monoclinic Nb6C5 (C2/m), (010) surface, ending in half a plane of Nb2C over 2 C
functional: r2SCAN meta-GGA
work function: 3.33 eV

YRu2Ge2 (I4/mmm), (001) surface, ending in half a plane of Y over Ge
functional: r2SCAN meta-GGA
work function: 2.61 eV